{"compound": "Mo₀.₇₅W₀.₂₅Te₂/ZrSeS bilayer", "method": "r2SCAN+rVV10 with HSE06 band edges", "remark": "unreliable, as it has next to no gap", "band offset CBM(Mo₀.₇₅W₀.₂₅Te₂) − CBM(ZrSeS) [eV]": 1.07}
{"compound": "Fm-3m Cu(111) on R-3m CuGaO2(01-12)", "method": "r2SCAN+rVV10 with HSE06 band edges", "remark": "this method failed a lab check: a barrier's change between two metals on one substrate", "barrier height ΦBn [eV]": 0.931, "barrier height ΦBp [eV]": 1.51}
{"compound": "VN(100) [Fm-3m]/PbZrO₃(001) [Pbam]", "method": "r2SCAN+rVV10", "minimum distance across the interface d_min [Å]": 2.04, "potential step due to the interface dipole [eV]": 0.941}
{"compound": "LiAuI₄ homobilayer", "method": "r2SCAN+rVV10", "remark": "this method failed a lab check: normal stiffness", "normal stiffness Kn [GPa/nm]": 43.5}
{"compound": "Xe(111) [Fm-3m] on top of SrMg₂As₂(0001) [P-3m1], coincidence cell 3", "method": "r2SCAN+rVV10 with HSE06 band edges", "band offset VBM(Xe) − VBM(SrMg₂As₂) [eV]": -4.16, "band offset CBM(Xe) − CBM(SrMg₂As₂) [eV]": 0.955}
{"compound": "Al(110) [Fm-3m]/NiAl(110) [Pm-3m]", "method": "r2SCAN+rVV10", "separation work [J m⁻²]": 2.98, "minimum distance across the interface d_min [Å]": 2.44, "work function difference (Al minus NiAl) [eV]": -0.645}
{"compound": "LaZn(100) [Pm-3m]/ZnGa₂S₄(100) [I-4]", "method": "r2SCAN+rVV10", "remark": "this method failed a lab check: work of separation", "separation work [J m⁻²]": 2.27}
{"compound": "BaS(100) [Fm-3m]/CaMg₂Sb₂(10-11) [P-3m1], coincidence cell 2", "method": "r2SCAN+rVV10", "separation work [J m⁻²]": 0.675, "minimum distance across the interface d_min [Å]": 2.49, "potential step due to the interface dipole [eV]": -1.11}
{"compound": "I41/a SrZnF4(001) on P-43m Cu3NbS4(100)", "method": "r2SCAN+rVV10", "minimum distance across the interface d_min [Å]": 2.04}
{"compound": "Bi(01-12) [R-3m]/CdSiAs₂(110) [I-42d]", "method": "r2SCAN+rVV10", "minimum distance across the interface d_min [Å]": 2.75, "potential step due to the interface dipole [eV]": -0.718}
{"compound": "C(0001) [P6₃/mmc]/GaPO₄(0001) [P3₁21]", "method": "r2SCAN+rVV10", "remark": "this method failed a lab check: work of separation", "separation work [J m⁻²]": 0.270}
{"compound": "P6/mmm HfB2(0001) on F-43m InP(111)B", "method": "r2SCAN+rVV10 with HSE06 band edges", "remark": "this method failed a lab check: a barrier's change between two metals on one substrate", "barrier height ΦBn [eV]": 0.265, "barrier height ΦBp [eV]": 1.12}
{"compound": "P42/mnm MoO2(101) on P42/mnm SnO2(101)", "method": "r2SCAN+rVV10", "minimum distance across the interface d_min [Å]": 2.04, "potential step due to the interface dipole [eV]": -2.10}
{"compound": "I41/amd Sn(110) on I4/mcm Mo2B(211), fit 2", "method": "r2SCAN+rVV10", "separation work [J m⁻²]": 2.67, "minimum distance across the interface d_min [Å]": 2.36, "work function difference (Sn minus Mo₂B) [eV]": -0.273}
{"compound": "I4/mcm KN3(100) on P3121 Te(10-10)", "method": "r2SCAN+rVV10", "separation work [J m⁻²]": 0.207, "minimum distance across the interface d_min [Å]": 3.20, "potential step due to the interface dipole [eV]": -0.0600}
{"compound": "Pnnm OsAs2(010) on P63mc ZnO(10-10)", "method": "r2SCAN+rVV10", "separation work [J m⁻²]": 1.10, "minimum distance across the interface d_min [Å]": 1.85, "potential step due to the interface dipole [eV]": 0.273}
{"compound": "LiF(100) [Fm-3m] on top of LaCuOS(001) [P4/nmm]", "method": "r2SCAN+rVV10 with HSE06 band edges", "band offset VBM(LiF) − VBM(LaCuOS) [eV]": -5.34, "band offset CBM(LiF) − CBM(LaCuOS) [eV]": 3.65}
{"compound": "BiOF(001) [P4/nmm] on top of PtP₂(100) [Pa-3]", "method": "r2SCAN+rVV10 with HSE06 band edges", "band offset VBM(BiOF) − VBM(PtP₂) [eV]": -2.45, "band offset CBM(BiOF) − CBM(PtP₂) [eV]": -0.00276}
{"compound": "Fm-3m Ag(110) on P63/mmc AgAlO2(10-10)", "method": "r2SCAN+rVV10", "minimum distance across the interface d_min [Å]": 2.33, "potential step due to the interface dipole [eV]": -0.310}
{"compound": "YPt₃(100) [Pm-3m]/Bi₂O₂Se(101) [I4/mmm]", "method": "r2SCAN+rVV10", "remark": "this method failed a lab check: work of separation", "separation work [J m⁻²]": 1.84}
{"compound": "PrN(100) [Fm-3m] on top of CdSe(110) [F-43m]", "method": "r2SCAN+rVV10 with HSE06 band edges", "remark": "4f levels left out", "band offset VBM(PrN) − VBM(CdSe) [eV]": 0.944, "band offset CBM(PrN) − CBM(CdSe) [eV]": -0.0278}
{"compound": "Ag₂O₃(110) [Fdd2]/CdCN₂(01-12) [R-3m], coincidence cell 2", "method": "r2SCAN+rVV10", "separation work [J m⁻²]": 1.27, "minimum distance across the interface d_min [Å]": 1.43, "potential step due to the interface dipole [eV]": 2.16}
{"compound": "I41/amd Sn(100) on Pm-3m CsAu(110)", "method": "r2SCAN+rVV10 with HSE06 band edges", "remark": "this method failed a lab check: a barrier's change between two metals on one substrate", "barrier height ΦBn [eV]": 0.233, "barrier height ΦBp [eV]": 0.838}
{"compound": "P63/mmc Mg(10-11) on P42/mnm MgF2(100), fit 2", "method": "r2SCAN+rVV10", "minimum distance across the interface d_min [Å]": 2.03, "potential step due to the interface dipole [eV]": 0.0123}